tetragonal LaSnO [No. 129] by r2SCAN meta-GGA -> absorptive part of the interband relative permittivity at 3 eV 9.8, absorptive part of the interband relative permittivity at 5 eV 4.6
hexagonal CaScIn [No. 194] by r2SCAN meta-GGA -> absorptive part of the interband relative permittivity at 0.5 eV 15, absorptive part of the interband relative permittivity at 0.75 eV 27, absorptive part of the interband relative permittivity at 1 eV 35, absorptive part of the interband relative permittivity at 1.25 eV 51, absorptive part of the interband relative permittivity at 1.5 eV 30, absorptive part of the interband relative permittivity at 2 eV 17
tetragonal CaRuPtGe2 [No. 119] by r2SCAN meta-GGA -> absorptive part of the interband relative permittivity at 3 eV 12, absorptive part of the interband relative permittivity at 5 eV 6.8
tetragonal La5As4Br [No. 87] by r2SCAN+rVV10 -> absorptive part of the interband relative permittivity at 3 eV 6.5, absorptive part of the interband relative permittivity at 5 eV 6.9
rhombohedral Ca2Pd6SiB [No. 166] by r2SCAN meta-GGA -> absorptive part of the interband relative permittivity at 3 eV 8.8, absorptive part of the interband relative permittivity at 5 eV 4.9
hexagonal CrAs [No. 194] by r2SCAN meta-GGA -> absorptive part of the interband relative permittivity at 3 eV 18, absorptive part of the interband relative permittivity at 5 eV 11
tetragonal PrMgSn [No. 139] by r2SCAN meta-GGA -> absorptive part of the interband relative permittivity at 3 eV 15, absorptive part of the interband relative permittivity at 5 eV 6.9
orthorhombic BaNiAs2 [No. 42] by r2SCAN meta-GGA -> absorptive part of the interband relative permittivity at 0.5 eV 23, absorptive part of the interband relative permittivity at 0.75 eV 19, absorptive part of the interband relative permittivity at 1 eV 15, absorptive part of the interband relative permittivity at 1.25 eV 13, absorptive part of the interband relative permittivity at 1.5 eV 12, absorptive part of the interband relative permittivity at 2 eV 8.4
rhombohedral Sr3Pd7In2 [No. 166] by r2SCAN meta-GGA -> absorptive part of the interband relative permittivity at 3 eV 8.4, absorptive part of the interband relative permittivity at 5 eV 5.0
Hf2CrIn [P4/mmm] by r2SCAN meta-GGA -> absorptive part of the interband relative permittivity at 0.5 eV 35, absorptive part of the interband relative permittivity at 0.75 eV 22, absorptive part of the interband relative permittivity at 1 eV 18, absorptive part of the interband relative permittivity at 1.25 eV 17, absorptive part of the interband relative permittivity at 1.5 eV 17, absorptive part of the interband relative permittivity at 2 eV 24
TaMnRuIr [F-43m] by r2SCAN meta-GGA -> absorptive part of the interband relative permittivity at 3 eV 27, absorptive part of the interband relative permittivity at 5 eV 12
monoclinic SnSbP [No. 8] by r2SCAN+rVV10 -> absorptive part of the interband relative permittivity at 0.5 eV 41, absorptive part of the interband relative permittivity at 0.75 eV 31, absorptive part of the interband relative permittivity at 1 eV 33, absorptive part of the interband relative permittivity at 1.25 eV 34, absorptive part of the interband relative permittivity at 1.5 eV 40, absorptive part of the interband relative permittivity at 2 eV 31
BaPtAl9 [P63/mmc] by r2SCAN meta-GGA -> absorptive part of the interband relative permittivity at 0.5 eV 65, absorptive part of the interband relative permittivity at 0.75 eV 62, absorptive part of the interband relative permittivity at 1 eV 61, absorptive part of the interband relative permittivity at 1.25 eV 52, absorptive part of the interband relative permittivity at 1.5 eV 35, absorptive part of the interband relative permittivity at 2 eV 34
tetragonal Ca2MgIr3Ge4 [No. 115] by r2SCAN meta-GGA -> absorptive part of the interband relative permittivity at 3 eV 6.7, absorptive part of the interband relative permittivity at 5 eV 6.0
orthorhombic La2Te5 [No. 63] by r2SCAN+rVV10 -> absorptive part of the interband relative permittivity at 0.5 eV 24, absorptive part of the interband relative permittivity at 0.75 eV 9.1, absorptive part of the interband relative permittivity at 1 eV 4.7, absorptive part of the interband relative permittivity at 1.25 eV 3.1, absorptive part of the interband relative permittivity at 1.5 eV 2.4, absorptive part of the interband relative permittivity at 2 eV 2.4
tetragonal Ti4Rh4Pt5 [No. 87] by r2SCAN meta-GGA -> absorptive part of the interband relative permittivity at 3 eV 27, absorptive part of the interband relative permittivity at 5 eV 8.9
monoclinic Sc6SnGe2S3 [No. 12] by r2SCAN meta-GGA -> absorptive part of the interband relative permittivity at 0.5 eV 29, absorptive part of the interband relative permittivity at 0.75 eV 20, absorptive part of the interband relative permittivity at 1 eV 16, absorptive part of the interband relative permittivity at 1.25 eV 15, absorptive part of the interband relative permittivity at 1.5 eV 16, absorptive part of the interband relative permittivity at 2 eV 15
tetragonal ordered NiGa0.25Al0.75 [No. 123] by r2SCAN meta-GGA -> absorptive part of the interband relative permittivity at 0.5 eV 7.5, absorptive part of the interband relative permittivity at 0.75 eV 2.4, absorptive part of the interband relative permittivity at 1 eV 1.8, absorptive part of the interband relative permittivity at 1.25 eV 3.5, absorptive part of the interband relative permittivity at 1.5 eV 4.2, absorptive part of the interband relative permittivity at 2 eV 6.3
Ta2Nb3Ru2 [C2/m] by r2SCAN meta-GGA -> absorptive part of the interband relative permittivity at 3 eV 21, absorptive part of the interband relative permittivity at 5 eV 16
tetragonal Ca4Pd3Bi8 [No. 115] by r2SCAN+rVV10 -> absorptive part of the interband relative permittivity at 0.5 eV 126, absorptive part of the interband relative permittivity at 0.75 eV 70, absorptive part of the interband relative permittivity at 1 eV 38, absorptive part of the interband relative permittivity at 1.25 eV 25, absorptive part of the interband relative permittivity at 1.5 eV 16, absorptive part of the interband relative permittivity at 2 eV 7.7
monoclinic La4COS2 [No. 10] by r2SCAN meta-GGA -> absorptive part of the interband relative permittivity at 3 eV 3.1, absorptive part of the interband relative permittivity at 5 eV 4.3
orthorhombic MgRuAl4 [No. 51] by r2SCAN meta-GGA -> absorptive part of the interband relative permittivity at 3 eV 25, absorptive part of the interband relative permittivity at 5 eV 8.0
tetragonal Yb7Ni4InGe12 [No. 83] by r2SCAN meta-GGA -> absorptive part of the interband relative permittivity at 3 eV 17, absorptive part of the interband relative permittivity at 5 eV 9.1
Ba2Au2In [P4/mbm] by r2SCAN meta-GGA -> absorptive part of the interband relative permittivity at 3 eV 5.8, absorptive part of the interband relative permittivity at 5 eV 4.8
NbMnGaC [P-3m1] by r2SCAN meta-GGA -> absorptive part of the interband relative permittivity at 3 eV 17, absorptive part of the interband relative permittivity at 5 eV 17
Cu3Au2Al2 [C2/m] by r2SCAN meta-GGA -> absorptive part of the interband relative permittivity at 0.5 eV 77, absorptive part of the interband relative permittivity at 0.75 eV 33, absorptive part of the interband relative permittivity at 1 eV 40, absorptive part of the interband relative permittivity at 1.25 eV 35, absorptive part of the interband relative permittivity at 1.5 eV 21, absorptive part of the interband relative permittivity at 2 eV 17
Ca4MgPd3 [I4/mcm] by r2SCAN meta-GGA -> absorptive part of the interband relative permittivity at 3 eV 6.3, absorptive part of the interband relative permittivity at 5 eV 3.1
Rh2Pt2Zn [C2/m] by r2SCAN meta-GGA -> absorptive part of the interband relative permittivity at 3 eV 15, absorptive part of the interband relative permittivity at 5 eV 5.7
tetragonal BaY2Ag3 [No. 123] by r2SCAN meta-GGA -> absorptive part of the interband relative permittivity at 0.5 eV 79, absorptive part of the interband relative permittivity at 0.75 eV 39, absorptive part of the interband relative permittivity at 1 eV 20, absorptive part of the interband relative permittivity at 1.25 eV 14, absorptive part of the interband relative permittivity at 1.5 eV 7.0, absorptive part of the interband relative permittivity at 2 eV 4.7
cubic V [No. 227] by r2SCAN meta-GGA -> absorptive part of the interband relative permittivity at 0.5 eV 45, absorptive part of the interband relative permittivity at 0.75 eV 43, absorptive part of the interband relative permittivity at 1 eV 44, absorptive part of the interband relative permittivity at 1.25 eV 49, absorptive part of the interband relative permittivity at 1.5 eV 51, absorptive part of the interband relative permittivity at 2 eV 48
La2Pd6GeB [R-3m] by r2SCAN meta-GGA -> absorptive part of the interband relative permittivity at 3 eV 10, absorptive part of the interband relative permittivity at 5 eV 8.5
monoclinic ordered NiSb0.5As1.5 [No. 6] by r2SCAN meta-GGA -> absorptive part of the interband relative permittivity at 3 eV 21, absorptive part of the interband relative permittivity at 5 eV 7.5